First-principles data

* neutral loss of CO on electron ionization of gaseous Rh(CO)3(NO) (products: Rh(CO)2(NO)⁺ + CO + 2 e⁻): PBE0-D3(BJ)//ωB97X-D3(BJ) (remark: not checked against measurements; the double hybrid and the other functionals disagree) thermochemical threshold energy at 0 K 9.20 eV